DFT results

- uncharged aqueous species [Sr(OH)2(H2O)6], square antiprismatic, singlet: B3LYP-D4/C-PCM with 12 explicit outer waters mean Sr–OH bond distance 2.552 Å, ⟨r(Sr–OH2)⟩ 2.712 Å, ⟨nHB⟩ donated to outer-shell waters 10.5, average number of hydrogen bonds accepted from outer-sphere water molecules 8